MnPt₅ (P4/mmm)
functional: DFT (r2SCAN)
formation energy: -0.27 eV/atom

Rb₅SrNbAs₄ (Cc)
functional: r2SCAN+rVV10
mean Bader charge (Rb): 0.72 e
mean Bader charge (Sr): 1.44 e
mean Bader charge (Nb): 1.32 e
mean Bader charge (As): -1.59 e

ScZr₂P (Cmcm)
functional: DFT (r2SCAN)
plasma frequency: 2.54 eV
rms Fermi velocity: 3.15 ×10⁵ m/s
resistivity times mean free path: 25.1 ×10⁻¹⁶ Ω m²
lowest plasma frequency: 1.52 eV
highest plasma frequency: 3.51 eV
resistivity times mean free path along best axis: 13.9 ×10⁻¹⁶ Ω m²

LaYCuSi3 (Fmmm)
functional: DFT (r2SCAN)
nearest neighbours (Cu–Si): 2.28 Å
nearest neighbours (Y–Si): 3.12 Å
nearest neighbours (La–Si): 3.16 Å

BaBO₂(OH) (P2₁/c)
functional: DFT (r2SCAN)
mean Bader basin volume (Ba): 25.5 Å³
mean Bader basin volume (H): 1.5 Å³
mean Bader basin volume (B): 1.8 Å³
mean Bader basin volume (O): 17.8 Å³

C₁₈H₁₈CoN₄O₆ (P-1)
functional: r2SCAN+rVV10
bulk modulus: 22 GPa

Mn(NH₂)₂F₂ (C2/m)
functional: r2SCAN+rVV10
mean Bader charge (Mn): 1.96 e
mean Bader charge (N): -1.21 e
mean Bader charge (H): 0.46 e
mean Bader charge (F): -0.68 e

Ti2RhPdAl2 (P-6m2)
functional: DFT (r2SCAN)
states at the Fermi level per eV per atom of its element (Ti 3d): 1.11
states at the Fermi level per eV per atom of its element (Rh 4d): 0.33
states at the Fermi level per eV per atom of its element (Pd 4d): 0.17
states at the Fermi level per eV per atom of its element (Al 3p): 0.23